Simulation summary

Crystal	Symmetry	System	Functional	Remark	Result	experiment
MoPt₂Si₃	Pmc2₁	-	r²SCAN+SOC	-	electronic density of states near the Fermi level (within about 0.4 eV) 0.205 states/eV per atom	-
TiPdPb	F4̄3m	neutral Pb-on-Pd antisite defect (Pb_Pd), 24 atoms/cell	DFT (r2SCAN)	-	mean outward relaxation of the nearest neighbours around the defect 0.213 Å; maximum host-atom displacement 0.227 Å	-
Mg₃RuPd₂In₃	P6̄2m	-	DFT (PBEsol)	-	c33 100.8 GPa; c44 40.84 GPa; frequency of the highest optical mode at Γ in the computed cell 246.4 1/cm; Poisson's ratio (Hill) 0.333; polycrystalline longitudinal sound velocity 4.354 km s⁻¹; transverse elastic wave velocity in the polycrystal 2.179 km s⁻¹	-
MgCoGa₂(010)	P2₁/c	10.7 Å thin film	TM	-	computed bandgap 0.00 eV	-
GeS₂	I4̄2d	substitutional vanadium impurity at the Ge site, substitution level 1/16	PBE0-1/3	-	computed largest Eg near the Fermi energy 3.780 eV; computed energy gap between occupied and unoccupied states 3.780 eV; total magnetic moment per cell 1 Bohr magnetons; highest spin moment of any atom 1.121 Bohr magnetons	undoped GeS2 (amorphous, glass): optical gap = 3.2 eV (approximate)
Ba2AuP	R-3m	(11-20) surface, 18.5 Å film	r²SCAN+D3(BJ)	-	EA 2.56 eV	-
La4H8BrCl3	Pm	-	HSE06+D3	-	computed bandgap 3.19 eV	-
Pt₂ZnGa₂	P3̄m1	substitutional Ag impurity at the Pt site (Ag_Pt), x_Ag = 5.56%	HISS	-	electronic density of states near the Fermi level (within about 0.4 eV) 0.254 states/eV per atom	-
MgNi₂H₃(110)	Cmce	6.0 Å thin film	r²SCAN+rVV10	doubtful: it includes the strain energy of another functional's geometry	E_surf 1.35 J m⁻²	-
MgAg₂SnSe₄	I4̄2m	substitutional Mn impurity at the Ag site (Mn_Ag), substitution level 1/10	DD-RSH-CAM	doubtful: the moment doesn't fit the electron count, so bands are partly filled on this k-mesh	computed largest Eg near the Fermi energy 0.972 eV; computed energy gap between occupied and unoccupied states 0.000 eV; total magnetic moment per cell 4.75 Bohr magnetons; highest spin moment of any atom 4.613 Bohr magnetons	-
Ca₃STe₂(112̄0)	P3̄m1	4.3 Å thin film	SCAN+rVV10	-	IP 5.05 eV	-
Zr₃S₂Se₃Te	Cm	-	MACE-MPA-0 (machine-learned potential)	doubtful: it includes the strain energy of another functional's geometry	formation energy -1.32 eV per atom	-
Pd₂AgB	R3m	neutral Ag vacancy (V_Ag), pure-element reservoirs, 28-atom supercell	DFT (r2SCAN)	-	formation energy E_f 1.15 eV	-
Ca₂ZrPd₉	P4/mmm	neutral Zr self-interstitial (Zrᵢ), pure-element reservoirs, 24-atom supercell	DFT (LDA)	doubtful: it includes the strain energy of another functional's geometry	formation energy E_f 0.11 eV	-
ScAgTiS₄	Imma	-	hybrid DFT (HSE06)	doubtful: it includes the strain energy of another functional's geometry	formation energy -1.42 eV per atom	-
Hg₃SeTe₂(100)	I4̄m2	6.8 Å thin film	rSCAN	-	IP 5.18 eV	-